crystal & method & remark & result \\
\hline
glassy Ga$_{24}$Sb$_{25}$Te$_{51}$ & r²SCAN+rVV10 & a learned potential made the glass & mass per unit volume 5.613 g/cm^3; modulus of elasticity in tension 27.4 GPa; average coordination number 3.05; mean bond length 2.756 angstrom; formation energy -0.149 eV atom⁻¹ \\
a-Y$_2$O$_3$-Nb$_2$O$_5$-Al$_2$O$_3$-La$_2$O$_3$ (molar ratio 50:22:20:8) & r²SCAN+rVV10 & a learned potential made the glass & mass per unit volume 5.004 g/cm^3; modulus of elasticity in tension 114 GPa; average coordination number of the cations 6.07; mean bond length 2.182 angstrom; formation energy -3.52 eV atom⁻¹ \\
amorphous Si30Te59Se11 & r²SCAN+rVV10 & a learned potential made the glass & mass per unit volume 4.359 g/cm^3; modulus of elasticity in tension 16.3 GPa; average coordination number 2.63; mean bond length 2.524 angstrom; formation energy -0.0393 eV atom⁻¹ \\
melt-quenched amorphous Ni$_{38}$Zr$_{62}$ & DFT-r2SCAN & a learned potential made the glass & mass per unit volume 7.197 g/cm^3; average coordination number 12.2; mean bond length 2.956 angstrom; formation energy -0.225 eV atom⁻¹ \\
glassy Ge$_{40}$Se$_{38}$Te$_{22}$ & r²SCAN+rVV10 & a learned potential made the glass & mass per unit volume 4.841 g/cm^3; modulus of elasticity in tension 21.7 GPa; average coordination number 2.77; mean bond length 2.505 angstrom; formation energy -0.0865 eV atom⁻¹ \\
amorphous La31Hf30Zr24Si15 oxide & r²SCAN+rVV10 & a learned potential made the glass & mass per unit volume 6.468 g/cm^3; modulus of elasticity in tension 106 GPa; average coordination number of the cations 6.19; mean bond length 2.207 angstrom; formation energy -3.64 eV atom⁻¹ \\
glassy Hf$_{0.5}$Mg$_{0.5}$O$_{1.5}$ & r²SCAN+rVV10 & a learned potential made the glass & mass per unit volume 6.984 g/cm^3; modulus of elasticity in tension 134 GPa; average coordination number of the cations 5.54; mean bond length 2.067 angstrom; formation energy -3.39 eV atom⁻¹ \\
amorphous Al77Si18Zr5 oxynitride with 46% N & r²SCAN+rVV10 & a learned potential made the glass & mass per unit volume 3.291 g/cm^3; modulus of elasticity in tension 192 GPa; average coordination number of the cations 4.38; mean bond length 1.853 angstrom; formation energy -2.27 eV atom⁻¹ \\
glassy Se$_{52}$Si$_{40}$Te$_{8}$ & r²SCAN+rVV10 & a learned potential made the glass & mass per unit volume 3.335 g/cm^3; modulus of elasticity in tension 17.1 GPa; average coordination number 2.80; mean bond length 2.330 angstrom; formation energy -0.287 eV atom⁻¹ \\
glassy Hf$_{0.62}$Zr$_{0.33}$La$_{0.05}$O$_{1.975}$ & r²SCAN+rVV10 & a learned potential made the glass & mass per unit volume 8.053 g/cm^3; modulus of elasticity in tension 140 GPa; average coordination number of the cations 6.53; mean bond length 2.141 angstrom; formation energy -3.71 eV atom⁻¹ \\
glassy HfAlZrO$_{x}$N$_{y}$ (Hf:Al:Zr = 36:35:29, O:N = 62:38) & r²SCAN+rVV10 & a learned potential made the glass & mass per unit volume 6.587 g/cm^3; modulus of elasticity in tension 156 GPa; average coordination number of the cations 5.38; mean bond length 2.059 angstrom; formation energy -2.73 eV atom⁻¹ \\
glassy SiMgO$_{x}$N$_{y}$ (Si:Mg = 63:37, O:N = 37:63) & r²SCAN+rVV10 & a learned potential made the glass & mass per unit volume 2.898 g/cm^3; modulus of elasticity in tension 171 GPa; average coordination number of the cations 4.28; mean bond length 1.875 angstrom; formation energy -1.78 eV atom⁻¹ \\
melt-quenched amorphous Co$_{80}$Y$_{7}$Zr$_{13}$ & DFT-r2SCAN & a learned potential made the glass & mass per unit volume 7.973 g/cm^3; average coordination number 12.3; mean bond length 2.671 angstrom; formation energy -0.0129 eV atom⁻¹ \\
glassy Al$_{0.55}$Hf$_{0.35}$Si$_{0.1}$O$_{1.725}$ & r²SCAN+rVV10 & a learned potential made the glass & mass per unit volume 5.795 g/cm^3; modulus of elasticity in tension 156 GPa; average coordination number of the cations 5.26; mean bond length 1.935 angstrom; formation energy -3.37 eV atom⁻¹ \\
glassy As$_{12}$Sb$_{31}$Te$_{57}$ & r²SCAN+rVV10 & a learned potential made the glass & mass per unit volume 5.747 g/cm^3; modulus of elasticity in tension 20.6 GPa; average coordination number 2.63; mean bond length 2.828 angstrom; formation energy 0.0345 eV atom⁻¹ \\
glassy LaHfO$_{x}$N$_{y}$ (La:Hf = 60:40, O:N = 61:39) & r²SCAN+rVV10 & a learned potential made the glass & mass per unit volume 7.358 g/cm^3; modulus of elasticity in tension 86.9 GPa; average coordination number of the cations 5.77; mean bond length 2.350 angstrom; formation energy -2.85 eV atom⁻¹ \\
glassy Sn$_{0.58}$Zn$_{0.22}$In$_{0.2}$O$_{1.68}$ & r²SCAN+rVV10 & a learned potential made the glass & mass per unit volume 6.453 g/cm^3; modulus of elasticity in tension 116 GPa; average coordination number of the cations 5.52; mean bond length 2.072 angstrom; formation energy -1.73 eV atom⁻¹ \\
melt-quenched amorphous Ni$_{7}$Si$_{20}$Zr$_{73}$ & DFT-r2SCAN & a learned potential made the glass & mass per unit volume 6.226 g/cm^3; average coordination number 12.1; mean bond length 3.079 angstrom; formation energy -0.357 eV atom⁻¹ \\
glassy In$_{0.56}$Hf$_{0.28}$Mg$_{0.16}$O$_{1.56}$ & r²SCAN+rVV10 & a learned potential made the glass & mass per unit volume 7.234 g/cm^3; modulus of elasticity in tension 117 GPa; average coordination number of the cations 5.69; mean bond length 2.124 angstrom; formation energy -2.54 eV atom⁻¹ \\
amorphous Ge50Ag5Te45 & r²SCAN+rVV10 & a learned potential made the glass & mass per unit volume 5.670 g/cm^3; modulus of elasticity in tension 33.8 GPa; average coordination number 3.34; mean bond length 2.695 angstrom; formation energy 0.0857 eV atom⁻¹ \\
melt-quenched amorphous B$_{20}$Co$_{32}$Fe$_{28}$P$_{20}$ & DFT-r2SCAN & a learned potential made the glass & mass per unit volume 7.013 g/cm^3; average coordination number 11.0; mean bond length 2.387 angstrom; formation energy -0.123 eV atom⁻¹ \\
amorphous As30Sb24Te26Se20 & r²SCAN+rVV10 & a learned potential made the glass & mass per unit volume 5.354 g/cm^3; modulus of elasticity in tension 20.8 GPa; average coordination number 2.65; mean bond length 2.671 angstrom; formation energy 0.00149 eV atom⁻¹ \\
glassy Ge$_{26}$Se$_{74}$ & a learned potential & - & density (d) 3.871 g/cm^3; total atom concentration 30.15 atoms/nm³; average coordination number 2.527 \\
glassy Ge$_{36}$Se$_{48}$Si$_{16}$ & a learned potential & - & density (d) 4.073 g/cm^3; total atom concentration 35.78 atoms/nm³; average coordination number 3.038 \\